HfGeVN4 (P4122, no. 91)
functional: r2SCAN
largest atomic moment: 0.68 μB
magnetisation: 0.00 T
size of the spin polarisation at Fermi level: 0.00 %
lead of parallel spins over the best other order: -34.6 meV per magnetic atom

CrNi6O8 (Fm-3m, no. 225)
functional: r²SCAN+U
remark: the magnetic order is undecided
largest atomic moment: 1.73 μB
magnetisation: 0.16 T
lead of parallel spins over the best other order: -82 meV per magnetic atom